Calculated properties

ordered Hf0.2Zr0.8Co (space group P4/mmm) was studied in PBEsol, where its lattice constant a equals 3.143 Å and its lattice constant c equals 15.63 Å.

Within r2SCAN+D3(BJ)-ATM, a neutral Ca vacancy (V_Ca) in Ca3SiO5 (space group P63mc) (36-atom cell, from the pure elements) is found to have a defect formation energy of 8.0 eV.

Within PET-OMAD-S (machine-learned potential), CdHg2Zn2Te5 (space group I-4m2) (remark: without LO-TO splitting) is found to have a top optical phonon of 184 cm-1.

Within HSE06, the (100) CaPdAuGa2 surface (space group P4/nmm) (8.4 Å film) (remark: doubtful) is found to have a density of states within about 0.2 eV of the Fermi level of 0.511 states/eV per atom.

the (010) BeZnS2 surface (space group Cm) (7.2 Å film) was studied in HISS, where its ionization energy equals 7.4 eV.

RbMgMnCl6 (space group C2) was studied in HSE06, where its lattice constant a equals 6.598 Å, its lattice constant b equals 10.78 Å, its lattice constant c equals 7.415 Å, its density equals 2.379 g/cm³, its mean distance to the nearest neighbour equals 2.447 Å and its β of the conventional cell equals 92.25 °.

Within r²SCAN, Hf2Ti2P5 (space group C2/m) is found to have an energy of formation of -1.1 eV/atom.

A neutral Zn-on-Te antisite defect (Zn_Te) (site 3 of 4) in Cd5Zn2Se3Te4 (space group P1) (28-atom cell, from the pure elements) was studied in PBEsol, where its defect formation energy equals 3.1 eV.

MgVO3 (space group Cmcm) was studied in r2SCAN+rVV10, where its largest spin moment on one atom equals 0.787 μB.

Within r²SCAN, K2AuBr4 (space group P4/mmm) is found to have a lattice constant a of 7.487 Å, a lattice constant c of 4.273 Å, a density of 4.123 g/cm³, a mean distance to the nearest neighbour of 2.813 Å and a mean distance from K to its 8 nearest neighbours of 3.403 Å.

Within r²SCAN, Mo substituting for Ru (Mo_Ru) (site 1 of 2) in Ba4LaRu3O12 (space group R-3m) (1 in 6) (remark: not the ground state) is found to have a lattice constant a of 5.952 Å, a lattice constant c of 29.87 Å, a mean distance from the doped site to its 6 nearest neighbours of 1.971 Å and a change in volume per atom of 0.534 %.

Within PBEsol, a (100) surface slab of BaMgAsF (about 11 Å thick (on the ordered crystal's own axes), with Bi for the outermost As) is found to have an ionization energy of 3.2 eV.